Computed values

[GGA-PBEsol] Al12As9SbP2 (Pm), neutral aluminum vacancy defect (VAl) (site 6 of 9), periodic cell with 24 atoms: calculated widest DOS gap near the Fermi level EF = 1.036 eV, calculated gap between the highest occupied and lowest unoccupied levels = 0.000 eV
[GGA-PBEsol] RuNiSi2, thin film exposing the (110) face, roughly 8 Å in thickness, outermost Ru sites occupied by V: work function φ = 4.48 eV
[GGA-PBE] Sc3AlN4 (P-43m): average volume per atom = 13.6 A^3/atom
[PET-MAD-S 1.6 (machine-learned potential)] Al3N2P (P3m1), neutral lithium at an interstitial site (Li_i), 24-atom supercell, referenced to the pure elements: formation energy E_f = 0.33 eV
[Stillinger-Weber (force field)] ZnCd3Se2STe (Pm): transverse acoustic velocity vT in polycrystalline form = 2.338 km s⁻¹, Debye temperature (elastic) = 258.3 K
[GGA-PBEsol] MgZn3O4 (Amm2) (remark: doubtful): ε∞ (isotropic average) = 4.212, directionally averaged long-wavelength refractive index = 2.052
[LDA] NiZnGaBi (P3m1), (11-20) surface plane, 6.1 Å slab: surface formation energy = 0.90 J/m²
[GGA-PBE] Nb2C (P-3m1), (11-20) surface plane, 7.8 Å slab: surface formation energy = 2.95 J/m²